DFT results

CoNbTa [P4/mbm], superlattice with 1/1 periodicity by DFT-HSE06 => calculated energy band gap 0.00 eV
CrSCl, sheet, two layers, turned 180°, Cl over Cr by DFT (LDA) (remark: doubtful) => CBM depth below vacuum 5.71 eV
Ag2AsSe4Sn [P1] by DFT-r2SCAN => lattice parameter along the a axis 4.141 Å, length of lattice vector b 6.865 Å, unit-cell parameter c 6.957 Å, ρ_calc 6.436 g/cm3, mean distance to the closest neighbouring atom 2.579 Å, average distance from Se to its 6 nearest neighbors 2.880 Å
Mg4PdPtCu6 [R-3m], 1 + 1 superlattice by r²SCAN+rVV10 => N(E) within ~0.4 eV of EF 0.307 states/eV per atom
CoTeS [Pmn21] by PBEsol+DMFT => calculated energy band gap 0.00 eV
rhombohedral AlBiO3 [R3c] by DFT-PBEsol => cell volume per atom 11.0 Å³ per atom
CrHfSeZr [Pmma], superlattice with 2/2 periodicity by DFT-HSE06 => formation energy -0.46 eV/atom
Fe2NiGa [F-43m] by PET-OMat-S (machine-learned potential) => formation energy -0.17 eV/atom
AsPTa [Cm] by DFT (LDA) => formation energy -0.65 eV/atom
Ir5Ta3Ti3W [Cmm2], superlattice with 1/1 periodicity by DFT-PBEsol => cell volume per atom 15.3 Å³ per atom
ordered AgAl0.5Ga0.5S2 [P3m1], superlattice with 1/1 periodicity by DFT-HSE06 => cell volume per atom 18.7 Å³ per atom
At2Sr [P-3m1] by HSE06+D3 => cell volume per atom 50.0 Å³ per atom